Q: What does GGA-PBEsol give for V_Na^0 (site 1 of 2) in Na2CdPbO4 (space group P2/m, no. 10) (32-atom simulation cell, with respect to the elemental phases)?
A: The ΔE_f is 3.9 eV.

Q: What does DFT-LDA give for V_S^0 (site 2 of 2) in ZnGa2S2Te2 (space group P1, no. 1) (35-atom simulation cell, with respect to the elemental phases) (remark: doubtful: it includes the strain energy of another functional's geometry)?
A: The ΔE_f is 2.9 eV.

Task: estimate the BEEF-vdW result for N_i^0 in Ti3InN (space group Cmmm, no. 65) (30-atom simulation cell, with respect to the elemental phases) (remark: doubtful: it includes the strain energy of another functional's geometry).
Answer: ΔE_f -1.1 eV

Task: estimate the PET-OMat-S (machine-learned potential) result for V_Zr^0 in Zr4Ru7Ge6 (space group Im-3m, no. 229) (34-atom simulation cell, with respect to the elemental phases).
Answer: ΔE_f 4.0 eV

Task: estimate the DFT-LDA result for H_i^0 in RbKPb2I6 (space group R3, no. 146) (30-atom simulation cell, with respect to the elemental phases) (remark: doubtful: it includes the strain energy of another functional's geometry).
Answer: ΔE_f 1.9 eV

Task: estimate the MACE-MPA-0 (machine-learned potential) result for a neutral S interstitial in Pb6SSe4Te (space group P1) (36-atom cell, from the pure elements).
Answer: ΔE_f 0.7 eV

Q: What does HSE give for Mo_W^0 in NbWMoCo5 (space group Amm2, no. 38) (32-atom simulation cell, with respect to the elemental phases) (remark: doubtful: it includes the strain energy of another functional's geometry)?
A: The ΔE_f is -0.1 eV.

Task: estimate the GGA-PBEsol result for Ca_Al^0 in CaCuZnAl (space group R3m, no. 160) (32-atom simulation cell, with respect to the elemental phases).
Answer: ΔE_f 1.7 eV